formula & symmetry & case & functional & remark & magnetic moment [μB/atom] \\
\hline
HfTi$_{2}$VO$_{8}$ & C222 & biaxial ε$_{∥}$ = +0.8%, (100) plane & SCAN & - & 0.08 \\
KMnC3N3 & Fm-3m & - & MN15-L & - & 0.12 \\
MnFe$_{2}$In & P4/mmm & - & HSE06 & - & 2.53 \\
Cu$_{2}$MnHfS$_{4}$ & I-42m & - & vdW-DF-C09 & - & 0.00 \\
V$_{2}$OH$_{2}$F$_{2}$ & C2/c & - & r2SCAN+rVV10 & - & 0.57 \\
AlB2-type CrB2 & P6/mmm & - & BLYP+SOC & - & 0.27 \\
PbNiC$_{2}$O$_{6}$ & R-3m & - & PBEsol+U & - & 0.20 \\
PuIr$_{3}$B$_{2}$ & P6/mmm & +2.4% biaxial strain parallel to (0001), zero out-of-plane strain & r2SCAN+SOC & - & 0.85 \\
Co$_{3}$Pt$_{2}$ & P-3m1 & - & SOGGA11 & - & 1.09 \\
CoNiCuAl & P4mm & on the lattice of RuNiCuAl & r2SCAN+rVV10 & - & 0.53 \\
CrFe$_{5}$Pd$_{2}$ & I4/mmm & keeping the CrFe$_{5}$Cu$_{2}$ lattice & PBEsol & doubtful & 0.78 \\
CMn2 & C2/m & spins 90° spiral & PBEsol & - & 0.00 \\